Simulation summary

Task: estimate the rev-vdW-DF2 result for the reaction Ru(CH2CHCHCH2)(PhEt)(g) + 16 O2(g) → Ru(s) + 12 CO2(g) + 8 H2O(g) (PhEt: ethylbenzene) (remark: this method missed its lab check, putting depositions too far uphill).
Answer: ΔE$_{el}$ for the reaction -66.89 eV, reaction free energy at 200 °C with each gas at 1 bar -68.23 eV, reaction free energy at 300 °C with each gas at 1 bar -68.59 eV and reaction free energy at 400 °C with each gas at 1 bar -68.97 eV

Q: What does rev-vdW-DF2 give for the reaction Mo(C6H6)(CO)3(g) + 3 N2O(g) → Mo(s) + C6H6(g) + 3 CO2(g) + 3 N2(g) (remark: this method missed its lab check, putting depositions too far uphill)?
A: The ΔE$_{el}$ for the reaction is -8.08 eV, the reaction free energy at 200 °C with each gas at 1 bar is -10.09 eV, the reaction free energy at 300 °C with each gas at 1 bar is -10.48 eV and the reaction free energy at 400 °C with each gas at 1 bar is -10.87 eV.